Simulation summary

## monoclinic HfO2 (P21/c), sodium incorporated on the hafnium sublattice, charge -2, spin 1/2, about C1 symmetry, nucleus: Hf with 7 O at 2.03 to 2.31 Å, 2.04 Å from the atom with the most spin
DFT-HSE06 results
remark: this charge is never the stable one; the isotropic part lacks core polarization
isotropic ¹⁷⁷Hf hyperfine coupling a: -25.0 MHz
axial ¹⁷⁷Hf hyperfine coupling b (A∥ = a + 2b): 1.03 MHz